compound, space group, case, functional, remark, calculated band-gap energy [eV]
tetragonal BiPd5Se2, I4/mmm, "2D form, 2-layer slab", DFT (LDA), -, 0.00
tetragonal CaBa, P4/nmm, "(110)-oriented surface, 9.9 Å thick film", HISS, -, 0.00
monoclinic AgKO2, P2/m, -, DFT-HSE06, "doubtful: the step to a band edge, which was taken from another method's bands, may not hold here", 2.14
monoclinic In2Ag2GeO6, C2/m, "(110)-oriented surface, 9.4 Å thick film", DFT-HSE06, -, 1.92
rhombohedral Al3InSb4, R3m, "(11-20)-oriented surface, 4.4 Å thick film", DFT-HSE06, -, 1.97
Cs2AgVS4, Fddd, "(010) surface, 17.4 Å film", DFT-HSE06, -, 1.88
rhombohedral Zn2HgMgS4, R3m, "(11-20)-oriented surface, 7.8 Å thick film", DFT-PBEsol, -, 1.91
monoclinic SnTi2NbS8, C2, "2D form, 2-layer slab", HSE06+D3(BJ), -, 0.00
rhombohedral Al4NiLaGe2, R-3m, -, DFT-HSE06, -, 0.00
monoclinic Mo6TaTi2, C2/m, "(010)-oriented surface, 19.8 Å thick film", DFT-HSE06, -, 0.00
Cu3Au-type Ir3Ti, -, "(111)-oriented surface, 6.6 Å thick film", DFT-HSE06, -, 0.00
GaZnMg4, -, "slab cut parallel to the (110) plane, roughly 12 Å in thickness, outermost Ga sites occupied by Si", WC, -, 0.00
tetragonal Al3Fe2Ru, P4/mmm, -, DFT-r2SCAN, -, 0.00
HfTi2Se6, P-31m, "sheet, 1 layer", HSE06+D3(BJ), -, 0.50
hexagonal VCsI3, P6_3/mmc, "(10-10)-oriented surface, 6.9 Å thick film", DFT-PBEsol, not the ground state, 0.36
tetragonal Cs2TeCl4I2, I4/mmm, "(101)-oriented surface, 18.8 Å thick film", optPBE-vdW, -, 2.07